Calculated properties

Y3RuO6 (R-3) by DFT (r2SCAN) => formation enthalpy -3.14 eV per atom